DFT results

formula, case, method, remark, result
clean β-Ga2O3(010) surface, "C atom (in C4F5; bonded to F and 2 C, and to Ga of the surface) of reacted hexafluorobutadiene (split into F (on Ga) and C4F5 (on Ga and O)), adsorption density 0.73 nm⁻²", PBEsol ΔSCF on r²SCAN+rVV10 geometries, "not checked against measurements; the surface is metastable, as it has a lower form; other products may be lower", C 1s core-level shift (CLS) vs. C bonded to 2 C and F in gas-phase C4F6 -1.50 eV
amorphous SiO2 with 4.1 OH per nm², "C atom (in a molecule with no bond to the surface; bonded to 3 H and C; one of 3 alike) of intact adsorbed tBuNH2, coverage 0.69 per nm²", r²SCAN ΔSCF on r²SCAN+rVV10 geometries, "not checked against measurements; one small patch, and a learned potential made the glass; the surface is metastable, as it has a lower form; at best metastable, as a reacted form is lower", core-level C 1s binding-energy shift (relative to C bonded to 3 H and C in gaseous tBuNH2) -0.31 eV; initial-state part of the C 1s shift (relative to C bonded to 3 H and C in gaseous tBuNH2) 0.40 eV; final-state (screening) part of the C 1s shift (relative to C bonded to 3 H and C in gaseous tBuNH2) -0.71 eV
Ru(0001) surface with a 1/4 ML p(2×2) oxygen adlayer in hcp hollow sites, "C atom (bonded to 2 H and 2 F) of intact adsorbed CH2F2, adsorption density 0.99 nm⁻²", RPBE ΔSCF on r²SCAN+rVV10 geometries, not checked against measurements, "C 1s CLS (reference: C bonded to 2 H and 2 F in CH2F2 gas, adsorbate-free surface WF added) -2.03 eV"
amorphous Al2O3 with 7.2 OH groups/nm², "C atom (in a molecule with no bond to the surface; bonded to H, 2 C and Ru; C-C 1.41 to 1.42 Å, C-Ru 2.25 Å; one of 6 alike) of intact adsorbed (benzene)(1,3-cyclohexadiene)ruthenium, adsorption density 0.90 nm⁻²", PBEsol ΔSCF on r²SCAN+rVV10 geometries, "not checked against measurements; one small patch, and a learned potential made the glass; the surface is metastable, as it has a lower form", "core-level C 1s binding-energy shift (relative to C bonded to H, 2 C and Ru in gaseous Ru(C6H6)(chd), a mean over 6 such atoms) -0.59 eV"
bare Cu(111), "C atom (bonded to 3 H and C; one of 3 alike) of intact adsorbed tBuOH, coverage 1.14 per nm²", RPBE ΔSCF on r²SCAN+rVV10 geometries, not checked against measurements; the hole is probably overscreened in this small cell, "core-level C 1s binding-energy shift (relative to C bonded to 3 H and C in gaseous tBuOH, after adding the adsorbate-free surface's work function) -0.91 eV"
bare Ir(111) surface, "C atom (in C5H5Mg; bonded to H, 2 C and Mg; one of 5 alike) of reacted MgCp2 (split into C5H5Mg (on Ir) and C5H5 (on Ir)), adsorption density 0.98 nm⁻²", r²SCAN ΔSCF on r²SCAN+rVV10 geometries, "not checked against measurements; other products may be lower; a charge-transfer final state, so the main line may lie higher", "core-level C 1s binding-energy shift (relative to C bonded to H, 2 C and Mg in gaseous MgCp2, after adding the adsorbate-free surface's work function) -0.35 eV; final-state (screening) part of the C 1s shift (relative to C bonded to H, 2 C and Mg in gaseous MgCp2, after adding the adsorbate-free surface's work function) -1.54 eV"
"Y2O3(111) (bixbyite, hydroxylated, bridging OH: 3.1 nm⁻²)", "C atom (in C5HF6O2; bonded to O and 2 C; one of 2 alike) of reacted hexafluoroacetylacetone (enol) (split into C5HF6O2 (on Y) and H (on O)), adsorption density 0.52 nm⁻²", HSE06 ΔSCF on r²SCAN+rVV10 geometries, "not checked against measurements; other products may be lower; less sure, as electrons probably drifted into a level that the hole pulls down", "core-level C 1s binding-energy shift (relative to C bonded to O and 2 C in gaseous Hhfac, a mean over 2 such atoms) -2.45 eV"
bare monoclinic HfO2(-111), "C atom (bonded to H, N and 2 C; one of 2 alike) of intact adsorbed SiH3(NiPr2), coverage 0.76 per nm²", HSE06 ΔSCF on r²SCAN+rVV10 geometries, "not checked against measurements; at best metastable, as a reacted form is lower", "core-level C 1s binding-energy shift (relative to C bonded to H, N and 2 C in gaseous SiH3(NiPr2)) -0.72 eV"